Computed values

At the DFT-PBEsol level, a (10-10)-oriented film of Al2B6Mg (film thickness ca. 14 Å, Miller–Bravais indices {11-20} in the hexagonal parent, Sn substitution at the outermost Al positions) shows a calculated VBM–CBM gap of 0.00 eV.

According to PET-OMAD-S (machine-learned potential), neutral antisite Rh on the Au sublattice (Rh_Au) in tetragonal AuIn4Rh5 (#123) (relative to the pure elements, supercell of 40 atoms) has a defect formation enthalpy ΔHf of 0.93 eV.

At the DFT-r2SCAN level, a neutral F self-interstitial (F_i) in orthorhombic CsF7Sc2 (#65) (relative to the pure elements, supercell of 30 atoms) shows a defect formation enthalpy ΔHf of 0.31 eV.

At the DFT-r2SCAN level, a (0001)-oriented film of NbNi3 (approximately 13 Å thick, with Ta on the outermost Nb sites) shows an electron work function of 5.03 eV.

At the r2SCAN+rVV10 level, a (1 0 0)-oriented tetragonal Cr2O6Re surface (#136) (film thickness 4.5 Å) shows an electron work function of 5.41 eV.

At the DFT-r2SCAN level, a neutral Sb vacancy defect (Vac_Sb) (site 2 of 3) in tetragonal Ni3PtSb4Sr2 (#115) (relative to the pure elements, supercell of 30 atoms) shows a defect formation enthalpy ΔHf of 1.42 eV.

At the DFT (LDA) level, an As-on-Si substitution (As_Si) (4-fold site) in monoclinic CaNiSi2 (#15) (on 1 of 16 sublattice sites) (remark: doubtful: it includes the strain energy of another functional's geometry) shows a ΔE_sub of 0.02 eV.

According to rVV10, Mo3VS6Se2 (P-6m2) (remark: doubtful: the moment doesn't fit the electron count, so bands are partly filled on this k-mesh) has a density of electronic states g(E) within roughly 0.4 eV on either side of the Fermi level of 0.127 states/eV per atom, a spin polarisation near the Fermi level of -10.36 % and a max. atomic spin moment ms of 0.882 Bohr magnetons.

According to WC, a Zn-on-Fe substitution (Zn_Fe) in tetragonal Fe2Se2Tl (#139) (on 1 of 10 sublattice sites) has a total spin magnetic moment of the cell of 30.76 Bohr magnetons and a max. atomic spin moment ms of 3.124 Bohr magnetons.

According to DFT-PBEsol, a (1 0 0)-oriented monoclinic CuS4SrTa surface (#11) (film thickness 11.1 Å) has an ionization energy of 5.24 eV.

According to DFT-r2SCAN, hexagonal Co6Ge6Ta (#191) has a volume of 12.6 Å3/atom.

According to MACE-MPA-0 (machine-learned potential), a Ti-on-Mn substitution (Ti_Mn) (site 1 of 2) in tetragonal Co4Mn3Si (#139) (on 1 of 12 sublattice sites) has a ΔE_sub of -0.77 eV.

At the DFT-HSE06 level, a (1 0 0)-oriented tetragonal Ba2CuO6U surface (#87) (film thickness 11.4 Å) shows an ionization energy of 5.56 eV.

At the r2SCAN+SOC level, a (11-20)-oriented hexagonal SbSc2Se surface (#187) (film thickness 3.9 Å) shows an electron work function of 4.26 eV.

At the DFT-r2SCAN level, a (1 0 0)-oriented tetragonal As2Ir2Sr surface (#139) (film thickness 8.1 Å) shows a mean nearest-neighbour distance of 2.588 angstrom, a separation of the film's two opposite outermost atomic planes of 6.809 angstrom and a minimum interatomic distance of 2.362 angstrom.

At the HISS level, a Sn-on-Cu substitution (Sn_Cu) in infinite-layer CaCuO2 (12.5% Sn-doped) shows a density of electronic states g(E) within roughly 0.4 eV on either side of the Fermi level of 0.060 states/eV per atom.

According to DFT-PBEsol, neutral antisite Fe on the Al sublattice (Fe_Al) in tetragonal AlCoFe4 (#123) (relative to the pure elements, supercell of 24 atoms) has a defect formation enthalpy ΔHf of 0.58 eV.

At the DFT-HSE06 level, a (1 1 0)-oriented orthorhombic In2SSe surface (#31) (film thickness 11.4 Å) shows a surface energy γ of 0.65 J/m².

At the DFT-r2SCAN level, a Ni-on-Nb substitution (Ni_Nb) in tetragonal potassium niobium oxide (#99) (16.7% Ni-doped) shows a calculated widest DOS gap near the Fermi level EF of 1.185 eV and a calculated ε(lowest unoccupied) − ε(highest occupied) of 0.000 eV.

At the DFT-PBEsol level, orthorhombic Au3Sc3SnZn2 (#38) shows an E_f of -0.69 eV/atom.

At the rev-vdW-DF2 level, an ultrathin sheet of monoclinic Hf3S9TeZr2 (#8) (layer count 1) (remark: doubtful) shows an electron affinity of 5.27 eV.

At the DFT-r2SCAN level, a (0 1 0)-oriented orthorhombic Ba3Ga2Pd2 surface (#71) (film thickness 9.8 Å) shows a density of electronic states g(E) within roughly 0.2 eV on either side of the Fermi level of 0.754 states/eV per atom.

At the DFT-r2SCAN level, a (0 1 0)-oriented monoclinic Al3As3Ga3PSb2 surface (#8) (film thickness 6.1 Å) shows a calculated minimum direct band gap of 0.787 eV.

At the DFT-r2SCAN level, tetragonal Ag2La3Zn (#123) shows a density of electronic states g(E) within roughly 0.2 eV on either side of the Fermi level of 0.860 states/eV per atom.